PET-MAD-S 1.6 (machine-learned potential) gives the (110) face of monoclinic Ga₂Ge₄La₃ [C2/m] (t_film = 12.0 Å) a surface energy γ of 0.79 J m⁻².
PBEsol gives a neutral vacant carbon site in orthorhombic C₂NiYb [Amm2] (supercell of 32 atoms) (remark: 4f moments left out) a D(E) averaged from about 0.4 eV below to about 0.4 eV above E_F of 0.193 states/eV per atom, a total magnetization of the cell of 0.001 μB and a highest spin moment of any atom of 0.000 μB.
HSE06 predicts that a tellurium dopant on an iodine site (2-fold site) in monoclinic Cd₃ClI₂Sb [Pm] (1 out of 8) has a theoretical max. energy gap near E_F of 1.033 eV and a theoretical gap between the highest occupied and lowest unoccupied levels of 0.000 eV.
r2SCAN+rVV10 gives a neutral vacant manganese site in rhombohedral AlMn₃Sc₂ [R3̄m] (supercell of 24 atoms) a D(E) averaged from about 0.4 eV below to about 0.4 eV above E_F of 0.918 states/eV per atom.
SevenNet-l3i5 (machine-learned potential) gives monoclinic Ga₂MnRhRu₂ [C2/m] (remark: not the ground state) a bulk modulus B_0 of 211 GPa.
BLYP gives the (101̄1) face of rhombohedral Co₂Sn₄Zn [R3̄m] (t_film = 3.6 Å) (remark: doubtful) a D(E) averaged from about 0.2 eV below to about 0.2 eV above E_F of 0.843 states/eV per atom.
PBEsol gives the (101̄0) face of trigonal AlCu₄ [P3̄m1] (t_film = 9.1 Å) a workfunction of 4.47 eV.
LDA gives the (010) surface of Cu2SnS3 [Imm2] (17.1 Å film) a D(E) averaged from about 0.2 eV below to about 0.2 eV above E_F of 0.047 states/eV per atom.
PBEsol predicts that the (0001) face of hexagonal CuPt₂ [P6₃/mmc] (t_film = 19.7 Å) has a workfunction of 5.80 eV.
r2SCAN+SOC predicts that the (001) face of ε-Au₃In (t_film = 10.3 Å) (remark: doubtful: it includes the strain energy of another functional's geometry) has a surface energy γ of 0.66 J m⁻².
MACE-MPA-0 (machine-learned potential) predicts that hexagonal Al₂PZr₆ [P6̄2m] has a bulk modulus B_0 of 105 GPa.
HSE06 predicts that the (11-20) surface of AuAgCuIn [P3m1] (6.0 Å film) has a theoretical band gap of 0.00 eV.